Computed values

Formula, Space group, Functional, Remark, Result
Pnma SRO(010)/Pm-3m HoTl(110) interface, -, r²SCAN+rVV10, -, work of separation 4.56 J/m²; shortest interatomic distance across the interface 2.21 Å; work function difference (SrRuO₃ minus HoTl) 0.986 eV
Im-3m Na(110) on Fm-3m Co2MnGa(110), -, r²SCAN+rVV10, -, work of separation 1.41 J/m²; shortest interatomic distance across the interface 2.76 Å; work function difference (Na minus Co₂MnGa) -1.77 eV
"P-43m Cu3TaS4(110) on Pm-3m SrTiO3(110), fit 2", -, r²SCAN+rVV10 with HSE06 band edges, -, valence band step from SrTiO₃ to Cu₃TaS₄ 2.22 eV; conduction band step from SrTiO₃ to Cu₃TaS₄ 1.73 eV
"P4mm barium titanate (110)/Fm-3m lithium telluride (111) interface, coincidence cell 2", -, r²SCAN+rVV10, -, work of separation 0.665 J/m²; shortest interatomic distance across the interface 1.84 Å; interface dipole potential -0.177 eV
F-43m beryllium telluride (110)/R-3m KNdS₂(10-14) interface, -, r²SCAN+rVV10, -, work of separation 0.465 J/m²; shortest interatomic distance across the interface 2.10 Å; interface dipole potential 1.08 eV
I4/mmm TiAl3(101) on C2/c SrGa4O7(100), -, r²SCAN+rVV10, -, shortest interatomic distance across the interface 1.78 Å; interface dipole potential -0.454 eV
"Fm-3m platinum(100)/Fd-3m LaPt₂(100) interface, coincidence cell 2", -, r²SCAN+rVV10, -, work of separation 4.05 J/m²; shortest interatomic distance across the interface 2.78 Å; work function difference (Pt minus LaPt₂) 1.87 eV
1L-platinum ditelluride/1L-molybdenum ditelluride, -, r²SCAN+rVV10, -, Eb 15.6 meV/Å^2; interlayer distance d 3.83 Å; interface dipole energy 0.114 eV
Cr₃Ir/alumina, -, r²SCAN with HSE06 band edges, a learned potential made the glass; doubtful, hole Schottky barrier 4.02 eV
Ca1 K2 O6 Se2, #166, DFT-HSE06, -, computed energy gap 5.79 eV
R-3c Cr2O3(0001) on F-43m CdS(111)A, -, r²SCAN+rVV10, -, work of separation 0.900 J/m²; shortest interatomic distance across the interface 2.36 Å; interface dipole potential -0.337 eV
I4/mcm Ta5Si3(110) on R-3c TeO3(01-12), -, r²SCAN+rVV10, this method failed a lab check: work of separation, work of separation 4.24 J/m²
In0.9375Al0.0625As/In0.25Al0.5Ga0.25Sb on In0.0625Ga0.9375Sb(110), -, HSE06 with spin–orbit coupling, -, conduction band step from In₀.₉₃₇₅Al₀.₀₆₂₅As to In₀.₂₅Al₀.₅Ga₀.₂₅Sb 1.27 eV; valence band step from In₀.₂₅Al₀.₅Ga₀.₂₅Sb to In₀.₉₃₇₅Al₀.₀₆₂₅As -0.528 eV; computed Eg(In₀.₉₃₇₅Al₀.₀₆₂₅As) 0.281 eV; computed Eg(In₀.₂₅Al₀.₅Ga₀.₂₅Sb) 1.02 eV
Fm-3m lithium fluoride (100)/P6₃mc beryllium oxide (10-10) heterointerface, -, r²SCAN+rVV10 with HSE06 band edges, -, valence band step from BeO to LiF -1.89 eV; conduction band step from BeO to LiF 0.365 eV
monolayer WSi2N4 on Y(0001), -, r²SCAN+rVV10 with HSE06 band edges, "the sheet didn't stay whole; this method failed a lab check: a barrier's change between two contacts, against spectra", electron Schottky barrier 1.10 eV; hole Schottky barrier 1.60 eV
Fm-3m lead sulfide (100)/Pbam lead zirconate (001) heterointerface, -, r²SCAN+rVV10 with HSE06 band edges, -, valence band step from PbZrO₃ to PbS 1.73 eV; conduction band step from PbZrO₃ to PbS -1.36 eV